compound, symmetry, theory, formation energy [eV/atom], lab value
CsCl-type HoRh, -, DFT (r2SCAN), -0.98, "formation enthalpy -174 kJ/mol (298 K, high temperature calorimetry)"
ErCo3Ga2, P6/mmm, DFT (r2SCAN), -0.33, -
GaCr3HfSe8, R3m, DFT (r2SCAN), -0.98, -
Ni2Fe3W(PO4)6, R3, r2SCAN+U, -2.17, -
NaPaCl14, P1, r2SCAN+rVV10, -1.16, -
beta-AgVO3, C2/m, DFT (r2SCAN), -1.83, -
Pd6PtAg, P4/mmm, DFT (r2SCAN), -0.02, -
Cs5P2I2, Cmce, r2SCAN+rVV10, -1.07, -
Cs4NaNp3O12, Immm, DFT (r2SCAN), -2.67, -
Ba2CuIn4Ga3, P-4m2, DFT (r2SCAN), -0.43, -
VC10O6N3H8, C2, r2SCAN+rVV10, -0.59, -
YIr4Si2, P42/mnm, DFT (r2SCAN), -0.86, -